DFT results

Crystal  Space group  Method  Remark  Result
intermetallic Gd3Mg2Au3Al  Amm2  DFT-r2SCAN  -  Gd 5d partial density of states at the Fermi level per eV per Gd atom 0.98; Gd 4f partial density of states at the Fermi level per eV per Gd atom 0.048; Au 5d partial density of states at the Fermi level per eV per Au atom 0.070; Al 3p partial density of states at the Fermi level per eV per Al atom 0.69
PtCu2Au  P4/mmm  DFT-r2SCAN  -  ε_2^inter(3 eV) 10; ε_2^inter(5 eV) 5.9
intermetallic Ti2PtAl  F-43m  DFT-r2SCAN  -  DOS at the Fermi level 0.13 per eV per atom
intermetallic SrAl3  P6_3/mmc  DFT-r2SCAN  -  λ_dip (reflectance) 440 nm; dip reflectivity R_dip 63 %
cesium calcium vanadium sulfide CsCaVS4  P2_1/m  r2SCAN+rVV10  -  m*_h,b 0.53 m_0; m_h* (2° from a) 2.3 m_0; hole effective mass at 2 degrees from the direction perpendicular to the ab plane 24 m_0
intermetallic La4Ni2Pd5  P2/m  DFT-r2SCAN  -  modulus of elasticity in shear 24.2 GPa; Young's modulus of elasticity 66.4 GPa; Poisson's ratio 0.37; volumetric mass density 8.46 g/cm3; bulk modulus B 85.7 GPa; Ranganathan–Ostoja-Starzewski anisotropy index 0.21
francium cobalt selenide Fr2CoSe2  Ibam  r2SCAN+rVV10  -  electron band mass 5.50 m_0
intermetallic La6Mg23Ru  Fm-3m  DFT-r2SCAN  -  plasma frequency 1.98 eV; root mean square (RMS) electron velocity on the Fermi surface 2.43 ×10⁵ m/s; ρ_0 × λ 33.1 ×10⁻¹⁶ Ω m²
MnGaAl3  Imma  DFT-r2SCAN  -  Ga NQCC (absolute value) 58.2 MHz; highest NQR transition frequency for Ga 29.5 MHz
intermetallic Ta3Ga  I-4  DFT-r2SCAN  -  L* value 78; color coordinate a* 1; yellowness (b*) 3; C* (CIELAB color) 3
intermetallic Pd8GaSn2  Immm  DFT-r2SCAN  -  ε_2^inter(3 eV) 9.2; ε_2^inter(5 eV) 5.9
intermetallic Ba2CaMg2  P2_1/m  DFT-r2SCAN  -  Ca magnetic moment 0.04 μ_B
strontium thulium sulfide SrTm2S4  Pnma  r2SCAN shifted to the HSE06 gap  4f levels left out  theoretical absorption onset relative to the band gap 0.84 eV; direct-transition absorption onset at α = 10 × 10⁴ cm⁻¹ 4.14 eV; direct optical absorption coefficient α at λ = 589 nm 0.00 per μm; theoretical maximum power conversion efficiency of a 0.5 μm thick solar cell from direct absorption 1.5 %
C17H18N2OS  P-1  r2SCAN+rVV10  -  mean atomic volume 10 Å^3/atom
intermetallic CaPtZnGa2  Imm2  DFT-r2SCAN  -  L* value 86; color coordinate a* -3; yellowness (b*) 7; C* (CIELAB color) 8
rubidium manganese gold sulfide RbMnAuS2  Cmme  DFT-HSE06  -  theoretical smallest valence-to-conduction band separation at the same k-point 2.44 eV; theoretical E_g (with SOC) 2.21 eV